Relaxed structures from a DFT study of Ta(NtBu)(NEt2)3 adsorbed on fluorinated rutile SnO2(110), with 4.7 terminal F and 4.7 bridging F per nm²

They can include metastable forms and reference structures, such as a clean host or a free molecule. Learned potentials proposed many of the starting structures, and made any amorphous part.

A slab (C16F32H39N4O112Sn64Ta), relaxed in r2SCAN+rVV10 with the first 104 atoms held:
268
Lattice="14.4465 0 0 -6.2327 11.8843 0 0 0 38" pbc="T T F"
F 0.001 -0.001 5
F 2.834 1.485 5
F 5.666 2.97 5
F 8.499 4.456 5
F -3.115 5.941 5
F -0.283 7.427 5
F 2.55 8.912 5
F 5.382 10.398 5
F 7.221 0.004 5.769
F 10.053 1.489 5.769
F -1.56 2.974 5.769
F 1.272 4.46 5.769
F 4.104 5.946 5.769
F 6.937 7.431 5.769
F -4.677 8.917 5.769
F -1.844 10.402 5.769
Sn -0.003 0.004 6.896
Sn 2.83 1.49 6.896
Sn 5.662 2.975 6.896
Sn 8.495 4.461 6.896
Sn -3.119 5.946 6.896
Sn -0.287 7.432 6.896
Sn 2.546 8.918 6.896
Sn 5.378 10.403 6.896
O 12.404 0.45 7.004
O 4.869 1.046 7.01
O 0.79 1.935 7.004
O 7.701 2.531 7.01
O 3.623 3.421 7.004
O 10.534 4.017 7.01
O 6.455 4.906 7.004
O -1.08 5.502 7.01
O 9.288 6.392 7.004
O 1.752 6.988 7.01
O -2.326 7.877 7.004
O 4.585 8.473 7.01
O 0.506 9.363 7.004
O 7.417 9.959 7.01
O 3.339 10.848 7.004
O -4.197 11.444 7.01
Sn 8.637 0.747 7.099
Sn 11.469 2.233 7.099
Sn -0.145 3.718 7.099
Sn 2.688 5.204 7.099
Sn 5.52 6.689 7.099
Sn 8.353 8.175 7.099
Sn -3.261 9.661 7.099
Sn -0.429 11.146 7.099
O 7.22 0.006 8.351
O 10.052 1.491 8.351
O -1.562 2.977 8.351
O 1.271 4.463 8.351
O 4.103 5.948 8.351
O 6.936 7.434 8.351
O -4.678 8.919 8.351
O -1.845 10.405 8.351
O -0.003 0.005 8.982
O 2.829 1.491 8.982
O 5.662 2.977 8.982
O 8.494 4.462 8.982
O -3.12 5.948 8.982
O -0.287 7.433 8.982
O 2.546 8.919 8.982
O 5.378 10.404 8.982
Sn 1.414 0.747 10.277
Sn 4.246 2.232 10.277
Sn 7.079 3.718 10.277
Sn 9.912 5.204 10.277
Sn -1.702 6.689 10.277
Sn 1.13 8.175 10.277
Sn 3.963 9.66 10.277
Sn 6.795 11.146 10.277
Sn 7.221 0.004 10.414
O 5.2 0.414 10.362
O 12.073 1.081 10.362
Sn 10.053 1.49 10.414
O 8.033 1.899 10.362
O 0.459 2.567 10.362
Sn -1.561 2.976 10.414
O 10.865 3.385 10.362
O 3.292 4.052 10.362
Sn 1.272 4.461 10.414
O -0.749 4.87 10.362
O 6.125 5.538 10.362
Sn 4.104 5.947 10.414
O 2.084 6.356 10.362
O 8.957 7.024 10.362
Sn 6.937 7.432 10.414
O 4.916 7.842 10.362
O -2.657 8.509 10.362
Sn -4.677 8.918 10.414
O 7.749 9.327 10.362
O 0.176 9.995 10.362
Sn -1.845 10.403 10.414
O -3.865 10.813 10.362
O 3.008 11.48 10.362
O -0.003 0.005 11.594
O 2.83 1.49 11.594
O 5.662 2.976 11.594
O 8.495 4.461 11.594
O -3.119 5.947 11.594
O -0.286 7.433 11.594
O 2.546 8.918 11.594
O 5.378 10.404 11.594
O 7.219 0.007 12.466
O 10.053 1.491 12.466
O -1.563 2.978 12.466
O 1.271 4.463 12.467
O 4.101 5.947 12.467
O 6.935 7.434 12.463
O -4.678 8.919 12.465
O -1.843 10.405 12.465
Sn 0 0.005 13.624
Sn 2.829 1.492 13.63
Sn 5.661 2.976 13.626
Sn 8.493 4.462 13.624
Sn -3.12 5.947 13.625
Sn -0.288 7.434 13.627
Sn 2.545 8.916 13.624
Sn 5.377 10.405 13.62
O 12.427 0.413 13.719
O 4.849 1.083 13.722
O 0.809 1.899 13.711
O 7.681 2.569 13.721
O 3.642 3.387 13.715
O 10.512 4.055 13.724
O 6.473 4.872 13.71
O -1.101 5.539 13.718
O 9.305 6.356 13.711
O 1.732 7.022 13.716
O -2.31 7.842 13.709
O 4.567 8.508 13.713
O 0.526 9.327 13.716
O 7.399 9.993 13.716
O 3.357 10.81 13.715
O -4.213 11.48 13.711
Sn 8.636 0.747 13.777
Sn 11.47 2.233 13.779
Sn -0.145 3.719 13.779
Sn 2.686 5.204 13.78
Sn 5.52 6.689 13.768
Sn 8.351 8.174 13.767
Sn -3.26 9.662 13.773
Sn -0.429 11.147 13.78
O 7.22 0.007 15.094
O 10.052 1.489 15.091
O -1.56 2.978 15.093
O 1.277 4.455 15.098
O 4.115 5.951 15.1
O 6.939 7.421 15.095
O 9.762 8.911 15.091
O -1.848 10.397 15.095
O 2.823 1.499 15.716
O 5.653 2.999 15.715
O 8.477 4.485 15.713
O -3.131 5.967 15.713
O -0.297 7.44 15.71
O 2.552 8.899 15.708
O 5.381 10.392 15.699
O -6.216 11.879 15.709
Sn 7.079 3.714 16.948
Sn 9.914 5.197 16.938
Sn 1.12 8.177 16.948
Sn 3.956 9.666 16.93
Sn 6.797 11.156 16.919
Sn 1.414 0.753 16.966
Sn 4.243 2.233 16.952
Sn -1.703 6.69 16.953
O 5.18 0.45 17.095
O 12.094 1.049 17.079
O 8.019 1.937 17.1
O 0.476 2.533 17.108
O 10.842 3.416 17.089
O 3.321 4.027 17.128
O -0.77 4.907 17.093
O 2.061 6.395 17.084
O -2.654 8.469 17.123
Sn -4.682 8.929 17.149
O 7.707 9.347 17.122
O 0.19 9.961 17.097
O -3.887 10.849 17.097
O 3.024 11.443 17.088
Sn 7.217 0.007 17.17
Sn 10.056 1.486 17.167
Sn -1.563 2.978 17.17
Sn 1.269 4.463 17.175
O 6.152 5.517 17.183
Sn 4.092 5.956 17.164
O 8.96 6.983 17.159
Sn 6.941 7.432 17.164
O 4.925 7.89 17.153
Sn -1.846 10.404 17.171
F 2.833 1.492 18.315
F 5.67 2.958 18.304
F 8.517 4.445 18.31
F 11.332 5.924 18.304
F -0.292 7.433 18.309
F 2.535 8.919 18.298
F 5.383 10.434 18.277
F 8.199 11.875 18.307
F 7.24 0.008 19.087
F 10.075 1.445 19.088
F 12.86 2.971 19.086
F 1.285 4.487 19.09
F 4.069 6.079 19.091
F 9.658 8.955 19.071
F -1.873 10.392 19.089
F 6.987 7.43 19.219
H 6.941 5.247 19.811
H 4.364 8.251 19.839
H 4.02 9.986 20.129
H 5.413 4.498 20.151
H 10.329 6.883 20.167
H 6.377 11.015 20.224
H 8.887 5.906 20.308
H 7.346 2.894 20.372
C 6.354 4.8 20.611
C 4.377 9.057 20.583
H -3.54 9.491 20.811
C 9.621 6.472 20.891
N 5.741 9.229 21.02
C 7.091 3.591 21.173
H 2.42 8.488 21.249
C 6.216 10.576 21.223
H 10.723 4.671 21.303
H -2.697 8.078 21.439
H 3.391 5.415 21.495
Ta 6.93 7.603 21.495
N 8.942 7.589 21.531
H 4.344 11.66 21.497
N 6.068 5.844 21.607
H 4.039 3.795 21.709
H 8.017 3.885 21.669
C 3.399 8.661 21.697
C -3.353 8.907 21.708
H 7.206 10.522 21.688
H 6.479 3.04 21.89
C 10.341 5.532 21.855
C 5.3 11.516 21.999
H 12.011 0.61 22.063
C 3.893 4.756 22.204
H 3.728 7.742 22.183
H 11.187 6.021 22.339
C 9.797 8.436 22.357
H -2.815 9.528 22.427
H 3.313 9.451 22.442
H 9.657 5.176 22.628
C 5.205 5.359 22.692
H 9.206 9.301 22.659
H 5.122 11.142 23.009
H 3.232 4.587 23.057
N 6.773 8.104 23.233
H 5.751 4.622 23.296
H 4.999 6.205 23.345
H 10.037 7.885 23.28
H 7.035 10.564 24.321
H 4.734 9.396 24.452
C 6.68 8.44 24.608
H 8.49 9.638 24.725
H 4.648 7.668 24.817
C 7.424 9.743 24.925
C 5.201 8.586 25.012
H 8.346 7.131 25.106
H 6.76 6.348 25.212
C 7.306 7.273 25.402
H 7.298 10.003 25.978
H 5.136 8.812 26.078
H 7.27 7.497 26.47

A slab (C16F32H39N4O112Sn64Ta, net moment 1.9 μB), relaxed in r2SCAN+rVV10 with the first 104 atoms held:
268
Lattice="14.4465 0 0 -6.2327 11.8843 0 0 0 38" pbc="T T F"
F 0.001 -0.001 5
F 2.834 1.485 5
F 5.666 2.97 5
F 8.499 4.456 5
F -3.115 5.941 5
F -0.283 7.427 5
F 2.55 8.912 5
F 5.382 10.398 5
F 7.221 0.004 5.769
F 10.053 1.489 5.769
F -1.56 2.974 5.769
F 1.272 4.46 5.769
F 4.104 5.946 5.769
F 6.937 7.431 5.769
F -4.677 8.917 5.769
F -1.844 10.402 5.769
Sn -0.003 0.004 6.896
Sn 2.83 1.49 6.896
Sn 5.662 2.975 6.896
Sn 8.495 4.461 6.896
Sn -3.119 5.946 6.896
Sn -0.287 7.432 6.896
Sn 2.546 8.918 6.896
Sn 5.378 10.403 6.896
O 12.404 0.45 7.004
O 4.869 1.046 7.01
O 0.79 1.935 7.004
O 7.701 2.531 7.01
O 3.623 3.421 7.004
O 10.534 4.017 7.01
O 6.455 4.906 7.004
O -1.08 5.502 7.01
O 9.288 6.392 7.004
O 1.752 6.988 7.01
O -2.326 7.877 7.004
O 4.585 8.473 7.01
O 0.506 9.363 7.004
O 7.417 9.959 7.01
O 3.339 10.848 7.004
O -4.197 11.444 7.01
Sn 8.637 0.747 7.099
Sn 11.469 2.233 7.099
Sn -0.145 3.718 7.099
Sn 2.688 5.204 7.099
Sn 5.52 6.689 7.099
Sn 8.353 8.175 7.099
Sn -3.261 9.661 7.099
Sn -0.429 11.146 7.099
O 7.22 0.006 8.351
O 10.052 1.491 8.351
O -1.562 2.977 8.351
O 1.271 4.463 8.351
O 4.103 5.948 8.351
O 6.936 7.434 8.351
O -4.678 8.919 8.351
O -1.845 10.405 8.351
O -0.003 0.005 8.982
O 2.829 1.491 8.982
O 5.662 2.977 8.982
O 8.494 4.462 8.982
O -3.12 5.948 8.982
O -0.287 7.433 8.982
O 2.546 8.919 8.982
O 5.378 10.404 8.982
Sn 1.414 0.747 10.277
Sn 4.246 2.232 10.277
Sn 7.079 3.718 10.277
Sn 9.912 5.204 10.277
Sn -1.702 6.689 10.277
Sn 1.13 8.175 10.277
Sn 3.963 9.66 10.277
Sn 6.795 11.146 10.277
Sn 7.221 0.004 10.414
O 5.2 0.414 10.362
O 12.073 1.081 10.362
Sn 10.053 1.49 10.414
O 8.033 1.899 10.362
O 0.459 2.567 10.362
Sn -1.561 2.976 10.414
O 10.865 3.385 10.362
O 3.292 4.052 10.362
Sn 1.272 4.461 10.414
O -0.749 4.87 10.362
O 6.125 5.538 10.362
Sn 4.104 5.947 10.414
O 2.084 6.356 10.362
O 8.957 7.024 10.362
Sn 6.937 7.432 10.414
O 4.916 7.842 10.362
O -2.657 8.509 10.362
Sn -4.677 8.918 10.414
O 7.749 9.327 10.362
O 0.176 9.995 10.362
Sn -1.845 10.403 10.414
O -3.865 10.813 10.362
O 3.008 11.48 10.362
O -0.003 0.005 11.594
O 2.83 1.49 11.594
O 5.662 2.976 11.594
O 8.495 4.461 11.594
O -3.119 5.947 11.594
O -0.286 7.433 11.594
O 2.546 8.918 11.594
O 5.378 10.404 11.594
O 7.22 0.006 12.465
O 10.053 1.492 12.468
O -1.562 2.976 12.468
O 1.269 4.463 12.467
O 4.103 5.947 12.466
O 6.936 7.434 12.467
O 9.767 8.918 12.467
O -1.847 10.404 12.467
Sn 14.442 0.005 13.628
Sn 2.828 1.487 13.624
Sn 5.66 2.976 13.619
Sn 8.497 4.46 13.622
Sn -3.12 5.948 13.626
Sn -0.287 7.432 13.624
Sn 2.546 8.919 13.623
Sn 5.378 10.404 13.626
O 12.421 0.414 13.715
O 4.851 1.079 13.717
O 0.81 1.898 13.716
O 7.681 2.564 13.718
O 3.641 3.381 13.719
O 10.516 4.051 13.717
O 6.476 4.868 13.72
O -1.099 5.538 13.722
O 9.306 6.354 13.716
O 1.733 7.026 13.726
O -2.306 7.843 13.712
O 4.564 8.511 13.725
O 0.525 9.328 13.713
O 7.397 9.995 13.724
O 3.357 10.813 13.714
O -4.217 11.477 13.717
Sn 8.636 0.747 13.77
Sn 11.47 2.233 13.78
Sn -0.146 3.717 13.781
Sn 2.687 5.202 13.777
Sn 5.521 6.689 13.777
Sn 8.353 8.175 13.781
Sn -3.264 9.659 13.777
Sn -0.427 11.146 13.767
O 10.043 1.48 15.103
O 12.886 2.964 15.101
O 1.272 4.459 15.096
O 4.105 5.944 15.091
O 6.936 7.432 15.096
O -4.672 8.914 15.1
O -1.834 10.405 15.096
O 0.992 11.878 15.1
O 14.435 0.014 15.717
O 2.833 1.469 15.712
O 5.665 2.962 15.702
O 8.508 4.446 15.708
O -3.122 5.957 15.711
O -0.298 7.453 15.712
O 2.532 8.948 15.714
O 5.364 10.427 15.717
Sn 4.239 2.236 16.929
Sn 7.076 3.725 16.922
Sn -1.705 6.685 16.95
Sn 1.132 8.167 16.938
Sn 3.966 9.657 16.945
Sn 1.407 0.748 16.959
Sn 9.914 5.211 16.951
Sn 6.795 11.148 16.958
O 5.201 0.455 17.148
O 12.072 1.04 17.14
O 7.984 1.918 17.148
O 0.477 2.531 17.111
O 10.844 3.424 17.088
O 3.311 4.014 17.092
O -0.768 4.904 17.094
O 6.144 5.501 17.093
O 2.07 6.391 17.093
O 8.973 6.988 17.105
O 4.894 7.873 17.097
O -2.628 8.479 17.123
O 7.729 9.363 17.101
O -3.884 10.85 17.1
Sn 7.215 0.002 17.166
Sn 10.047 1.506 17.166
Sn 12.885 2.975 17.177
Sn 1.27 4.46 17.171
Sn 4.105 5.944 17.164
Sn 6.936 7.434 17.17
Sn 9.768 8.917 17.177
O 0.205 9.967 17.177
Sn -1.855 10.406 17.154
O 3.006 11.444 17.198
F 14.442 0.003 18.316
F 2.839 1.497 18.306
F 5.665 2.978 18.29
F 8.492 4.458 18.296
F -3.118 5.947 18.31
F -0.274 7.405 18.3
F 2.562 8.884 18.309
F 5.384 10.384 18.31
F 9.934 1.61 19.092
F 12.856 2.973 19.094
F 1.289 4.482 19.088
F 4.126 5.904 19.087
F 6.916 7.419 19.089
F -4.653 8.928 19.094
F -1.846 10.485 19.085
F 0.939 11.858 19.236
H 7.91 2.909 19.944
H 2.833 10.629 19.879
H -0.476 8.931 20.018
H 1.181 9.49 20.04
H 6.145 4.784 20.138
H 4.282 11.555 20.146
H 4.235 0.545 20.249
H 4.672 3.091 20.333
H 4.589 9.055 20.482
H 1.257 7.141 20.552
C 3.54 10.935 20.65
C 0.38 9.107 20.672
H 7.707 5.207 20.808
C 7.345 3.103 20.865
C 6.856 4.538 20.927
N 6.355 2.043 20.971
C 4.079 1.162 21.137
C 4.963 2.393 21.125
H 3.027 1.45 21.153
C 0.825 7.793 21.313
C 4.196 9.704 21.266
H -2.727 9.977 21.26
H 10.755 2.009 21.384
H -2.155 8.321 21.371
Ta 7.1 0.092 21.5
H 11.83 0.634 21.59
N 0.021 10.145 21.628
N 2.823 11.761 21.625
H 8.088 2.921 21.659
H -0.012 7.259 21.764
H 6.383 4.765 21.884
H 3.475 9.132 21.852
C -2.303 9.24 21.939
H 5.031 9.974 21.913
H 4.266 0.551 22.024
C 11.095 1.258 22.098
H 4.853 2.968 22.057
H 1.58 7.968 22.081
C -1.011 9.745 22.577
C 9.927 0.449 22.653
H -3.026 9.027 22.728
H 11.605 1.759 22.923
N 6.797 0.612 23.184
H -0.593 8.961 23.225
H -1.215 10.599 23.219
H 9.307 1.079 23.288
H 4.073 11.522 23.29
H 6.625 3.212 23.863
H 4.523 1.795 24.077
H 8.188 2.575 24.398
C 6.555 1.134 24.495
C 7.114 2.561 24.59
H 4.623 0.163 24.756
C 5.05 1.165 24.795
H 8.335 0.198 25.322
H 0.643 11.089 25.433
C 7.261 0.223 25.51
H 6.938 2.969 25.587
H 4.877 1.569 25.795
H 7.091 0.587 26.526

A slab (C16F32H39N4O112Sn64Ta, net moment 1.9 μB), relaxed in r2SCAN+rVV10 with the first 104 atoms held:
268
Lattice="14.4465 0 0 -6.2327 11.8843 0 0 0 38" pbc="T T F"
F 0.001 -0.001 5
F 2.834 1.485 5
F 5.666 2.97 5
F 8.499 4.456 5
F -3.115 5.941 5
F -0.283 7.427 5
F 2.55 8.912 5
F 5.382 10.398 5
F 7.221 0.004 5.769
F 10.053 1.489 5.769
F -1.56 2.974 5.769
F 1.272 4.46 5.769
F 4.104 5.946 5.769
F 6.937 7.431 5.769
F -4.677 8.917 5.769
F -1.844 10.402 5.769
Sn -0.003 0.004 6.896
Sn 2.83 1.49 6.896
Sn 5.662 2.975 6.896
Sn 8.495 4.461 6.896
Sn -3.119 5.946 6.896
Sn -0.287 7.432 6.896
Sn 2.546 8.918 6.896
Sn 5.378 10.403 6.896
O 12.404 0.45 7.004
O 4.869 1.046 7.01
O 0.79 1.935 7.004
O 7.701 2.531 7.01
O 3.623 3.421 7.004
O 10.534 4.017 7.01
O 6.455 4.906 7.004
O -1.08 5.502 7.01
O 9.288 6.392 7.004
O 1.752 6.988 7.01
O -2.326 7.877 7.004
O 4.585 8.473 7.01
O 0.506 9.363 7.004
O 7.417 9.959 7.01
O 3.339 10.848 7.004
O -4.197 11.444 7.01
Sn 8.637 0.747 7.099
Sn 11.469 2.233 7.099
Sn -0.145 3.718 7.099
Sn 2.688 5.204 7.099
Sn 5.52 6.689 7.099
Sn 8.353 8.175 7.099
Sn -3.261 9.661 7.099
Sn -0.429 11.146 7.099
O 7.22 0.006 8.351
O 10.052 1.491 8.351
O -1.562 2.977 8.351
O 1.271 4.463 8.351
O 4.103 5.948 8.351
O 6.936 7.434 8.351
O -4.678 8.919 8.351
O -1.845 10.405 8.351
O -0.003 0.005 8.982
O 2.829 1.491 8.982
O 5.662 2.977 8.982
O 8.494 4.462 8.982
O -3.12 5.948 8.982
O -0.287 7.433 8.982
O 2.546 8.919 8.982
O 5.378 10.404 8.982
Sn 1.414 0.747 10.277
Sn 4.246 2.232 10.277
Sn 7.079 3.718 10.277
Sn 9.912 5.204 10.277
Sn -1.702 6.689 10.277
Sn 1.13 8.175 10.277
Sn 3.963 9.66 10.277
Sn 6.795 11.146 10.277
Sn 7.221 0.004 10.414
O 5.2 0.414 10.362
O 12.073 1.081 10.362
Sn 10.053 1.49 10.414
O 8.033 1.899 10.362
O 0.459 2.567 10.362
Sn -1.561 2.976 10.414
O 10.865 3.385 10.362
O 3.292 4.052 10.362
Sn 1.272 4.461 10.414
O -0.749 4.87 10.362
O 6.125 5.538 10.362
Sn 4.104 5.947 10.414
O 2.084 6.356 10.362
O 8.957 7.024 10.362
Sn 6.937 7.432 10.414
O 4.916 7.842 10.362
O -2.657 8.509 10.362
Sn -4.677 8.918 10.414
O 7.749 9.327 10.362
O 0.176 9.995 10.362
Sn -1.845 10.403 10.414
O -3.865 10.813 10.362
O 3.008 11.48 10.362
O -0.003 0.005 11.594
O 2.83 1.49 11.594
O 5.662 2.976 11.594
O 8.495 4.461 11.594
O -3.119 5.947 11.594
O -0.286 7.433 11.594
O 2.546 8.918 11.594
O 5.378 10.404 11.594
O 7.221 0.003 12.466
O 10.054 1.489 12.467
O -1.559 2.977 12.466
O 1.272 4.46 12.467
O 4.105 5.947 12.466
O 6.938 7.431 12.466
O -4.676 8.917 12.467
O -1.844 10.402 12.469
Sn -0.001 0.004 13.628
Sn 2.83 1.49 13.626
Sn 5.662 2.975 13.623
Sn 8.496 4.461 13.624
Sn -3.119 5.946 13.625
Sn -0.288 7.434 13.623
Sn 2.547 8.918 13.62
Sn 5.38 10.407 13.624
O 12.424 0.416 13.715
O 4.851 1.081 13.712
O 0.811 1.899 13.723
O 7.682 2.566 13.712
O 3.643 3.383 13.724
O 10.515 4.051 13.711
O 6.475 4.868 13.725
O -1.098 5.54 13.715
O 9.308 6.355 13.72
O 1.732 7.026 13.718
O -2.308 7.843 13.716
O 4.567 8.513 13.719
O 0.526 9.33 13.717
O 7.398 9.996 13.714
O 3.357 10.814 13.718
O -4.213 11.48 13.714
Sn 8.634 0.747 13.77
Sn 11.471 2.234 13.775
Sn -0.145 3.719 13.781
Sn 2.687 5.205 13.777
Sn 5.521 6.691 13.778
Sn 8.354 8.177 13.779
Sn -3.261 9.661 13.78
Sn -0.427 11.148 13.772
O 7.215 0.015 15.104
O 10.043 1.49 15.095
O 12.879 2.979 15.098
O 1.272 4.463 15.095
O 4.102 5.949 15.091
O 6.937 7.435 15.093
O -4.678 8.928 15.099
O -1.835 10.413 15.103
O 2.843 1.467 15.715
O 5.675 2.945 15.712
O 8.507 4.439 15.71
O 11.331 5.936 15.709
O -0.299 7.45 15.709
O 2.54 8.931 15.703
O 5.377 10.424 15.71
O -6.229 11.879 15.715
Sn 4.242 2.237 16.944
Sn 7.076 3.727 16.935
Sn 9.913 5.208 16.948
Sn -1.706 6.683 16.948
Sn 1.131 8.17 16.929
Sn 3.97 9.658 16.926
Sn 1.411 0.746 16.954
Sn 6.801 11.145 16.959
O 12.093 1.043 17.095
O 0.478 2.531 17.097
O 10.834 3.413 17.126
O 3.313 4.02 17.094
O -0.767 4.904 17.1
O 6.138 5.502 17.086
O 2.064 6.395 17.093
O 8.977 6.989 17.088
O 4.899 7.879 17.088
O -2.636 8.471 17.089
O 7.73 9.361 17.108
O -3.868 10.852 17.131
O 3.005 11.437 17.137
Sn 7.225 0.009 17.176
O 5.2 0.45 17.194
Sn 10.063 1.484 17.153
O 8.005 1.928 17.175
Sn -1.56 2.976 17.175
Sn 1.271 4.46 17.17
Sn 4.103 5.95 17.165
Sn 6.939 7.431 17.168
Sn -4.677 8.917 17.175
O 0.219 9.975 17.159
Sn -1.843 10.391 17.167
F -0.001 0.006 18.314
F 2.822 1.506 18.305
F 5.649 3.009 18.305
F 8.48 4.495 18.297
F 11.326 5.946 18.307
F -0.288 7.425 18.296
F 2.556 8.921 18.289
F 5.368 10.399 18.304
F 10.054 1.377 19.08
F 12.858 2.962 19.091
F 1.289 4.472 19.086
F 4.09 5.981 19.086
F 6.924 7.408 19.085
F -4.651 8.917 19.091
F -1.76 10.306 19.097
F 7.263 0.04 19.237
H 5.357 1.189 19.823
H 8.624 2.931 19.943
H 0.051 9.234 19.974
H 6.96 2.416 20.102
H 3.875 0.37 20.206
H 1.314 7.986 20.189
H 3.674 2.895 20.341
H 3.975 11.209 20.306
H 3.368 8.703 20.437
C 4.66 0.992 20.636
H 6.967 4.766 20.586
C 7.817 2.786 20.664
C 0.786 8.815 20.667
N 1.734 9.862 20.99
H 10.997 1.86 21.167
C 4.086 2.304 21.16
H 10.409 3.513 21.194
C 3.101 9.439 21.202
C 4.068 10.608 21.214
C 7.456 4.12 21.317
H 5.096 10.247 21.265
N 8.229 1.749 21.6
H -0.679 7.535 21.556
H -2.666 10.072 21.584
Ta 1.073 11.83 21.552
N 5.364 0.216 21.665
H 4.858 2.899 21.652
H 8.338 4.646 21.681
C 10.576 2.63 21.812
H -3.69 11.491 21.755
H 3.276 2.134 21.87
C 0.043 8.279 21.893
H 3.901 11.254 22.079
H 6.77 3.972 22.153
H 3.133 8.891 22.158
C -2.96 10.867 22.271
H -0.492 9.075 22.411
C 9.301 2.15 22.499
H 11.31 2.895 22.575
H 0.733 7.802 22.59
C -1.751 11.662 22.75
H 9.522 1.304 23.146
H -3.462 10.42 23.131
H 8.918 2.949 23.151
H 4.148 0.656 23.319
N 1.386 11.391 23.257
H -1.152 11.06 23.43
H 3.529 10.063 24.255
H 1.255 8.975 24.511
C 1.658 11.106 24.635
H 3.732 11.787 24.604
H -0.163 9.944 24.935
C 3.161 10.893 24.86
C 0.913 9.84 25.079
H 7.924 1.331 25.153
H 6.333 0.574 25.315
C 7.404 0.423 25.461
H 3.351 10.66 25.91
H 1.101 9.653 26.138
H 7.593 0.252 26.523

The free adsorbate (C16H39N4Ta), relaxed in r2SCAN+rVV10:
60
C16H39N4Ta
Ta -0.005 0.003 -0.159
C 0.114 0.339 3.809
C -0.919 0.854 2.798
C -2.293 0.258 3.133
C -0.989 2.384 2.864
N -0.526 0.456 1.478
H 0.184 -0.749 3.753
H -0.165 0.62 4.828
H 1.098 0.755 3.59
H -2.599 0.537 4.144
H -2.259 -0.831 3.069
H -3.048 0.619 2.433
H -1.716 2.759 2.142
H -0.015 2.814 2.622
H -1.281 2.721 3.862
C 4.008 1.397 0.226
C 2.909 0.517 0.81
N 1.989 -0.02 -0.187
C 2.61 -0.826 -1.232
C 3.348 -2.057 -0.72
H 3.58 2.203 -0.373
H 4.694 0.833 -0.408
H 4.597 1.842 1.03
H 2.313 1.099 1.513
H 3.368 -0.296 1.391
H 3.288 -0.212 -1.844
H 1.822 -1.16 -1.921
H 4.213 -1.783 -0.116
H 3.706 -2.663 -1.555
H 2.682 -2.668 -0.107
C -0.083 -3.497 -2.261
C -0.852 -2.221 -1.928
N -0.756 -1.81 -0.531
C -1.45 -2.679 0.413
C -2.967 -2.517 0.387
H -0.142 -3.708 -3.331
H -0.489 -4.36 -1.733
H 0.968 -3.398 -1.984
H -1.904 -2.339 -2.227
H -0.472 -1.404 -2.554
H -1.188 -3.728 0.225
H -1.081 -2.444 1.413
H -3.385 -2.762 -0.591
H -3.437 -3.175 1.121
H -3.234 -1.486 0.624
C -3.027 1.605 -0.751
C -1.82 2.243 -1.415
N -0.689 1.328 -1.504
C 0.171 1.589 -2.653
C 0.93 2.909 -2.571
H -3.855 2.313 -0.69
H -2.776 1.282 0.261
H -3.356 0.729 -1.315
H -1.548 3.161 -0.874
H -2.094 2.556 -2.434
H 0.899 0.774 -2.752
H -0.434 1.568 -3.574
H 1.58 3.041 -3.438
H 0.243 3.756 -2.533
H 1.544 2.928 -1.668
